## In2AsSb(100) [Pmn21], film thickness 6.8 Å
HSEsol results
electron affinity: 4.32 eV

## InGaTe2 [R-3m], neutral tellurium on the indium site (TeIn), 28-atom cell, chemical potentials of the pure elements
r²SCAN results
formation energy: 1.09 eV